Simulation summary

1. trigonal Zr3SnS8 (P-3m1, trigonal), free-standing 2D crystal, 3L: r2SCAN+rVV10 ionization energy 6.86 eV
2. hexagonal CdS (11-20), 6.2 Å slab: HSE06@PBE ionization energy 6.74 eV; vs expt.: CdS (P63mc): ionisation energy 7.21 eV
3. wurtzite GaN (10-10) (P63mc, hexagonal), 8.3 Å slab: r2SCAN+rVV10 ionization energy 5.89 eV; vs expt.: GaN (P63mc): ionisation energy 7.5 eV (p-type; sum of electron affinity and band gap)
4. anatase-type ZrO2 (110), 7.1 Å slab: revPBE ionization energy 5.77 eV
5. hexagonal InAlS3 (10-10) (P63/mmc, hexagonal), 6.8 Å slab: HSE06@PBE ionization energy 6.53 eV
6. Hf2TiSnS8, free-standing 2D crystal: PBE ionization energy 6.38 eV
7. monoclinic Zn2Te3O8 (001) (C2/c, monoclinic), 5.8 Å slab: PBEsol ionization energy 5.85 eV
8. O3-NaCoO2 (R-3m), (11-20) surface, 7.2 Å film: PBE+U ionization energy 3.46 eV
9. Sn2GeSSe5 (Cm), sheet, 2 layers: PBE+D3(BJ) (remark: doubtful) ionization energy 5.89 eV
10. corundum-type In2O3 (R-3c), (10-11) surface, 9.2 Å film: SCAN ionization energy 6.95 eV; vs expt.: In2O3 (Ia-3): ionisation energy 8.15 eV
11. trigonal In2AlP2As (11-20) (P3m1, trigonal), 8.3 Å slab: RPBE ionization energy 5.13 eV
12. rhombohedral MgGeN2 (11-20) (R3m, rhombohedral), 4.8 Å slab: r2SCAN ionization energy 5.31 eV
13. rhombohedral Zn5S3Se2 (11-20) (R3m, rhombohedral), 7.9 Å slab: RPBE ionization energy 6.02 eV
14. GeSb2STe3, free-standing 2D crystal: PBEsol (remark: doubtful) ionization energy 4.43 eV
15. Janus SnSSe (P3m1, trigonal), free-standing 2D crystal, 3L: HSEsol (remark: doubtful) ionization energy 6.24 eV
16. monoclinic Te8Se (100) (C2, monoclinic), 7.4 Å slab: HSE06@PBE ionization energy 5.07 eV
17. monoclinic Pt2SSe3 (Cm, monoclinic), free-standing 2D crystal, 2L: LDA (remark: doubtful) ionization energy 5.62 eV
18. orthorhombic Sc2AlN3 (001) (Immm, orthorhombic), 13.9 Å slab: LDA ionization energy 3.71 eV
19. rhombohedral SnGeSTe (11-20) (R3m, rhombohedral), 8.2 Å slab: PBE ionization energy 4.67 eV
20. rhombohedral MgSiN2 (11-20) (R3m, rhombohedral), 4.6 Å slab: HSE06@PBE ionization energy 5.95 eV
21. TiGe2O6 (C2), (001) surface, 11.6 Å film: LDA ionization energy 8.62 eV
22. TaVO5 (P21/m), (010) surface, 7.5 Å film: r2SCAN+rVV10 ionization energy 6.94 eV
23. GaAlN2, (11-20) thin film, around 8 angstroms thick, outermost gallium swapped out for scandium: RPBE ionization energy 4.24 eV
24. orthorhombic BaH2 (100) (Pnma, orthorhombic), 13.3 Å slab: vdW-DF-cx ionization energy 4.47 eV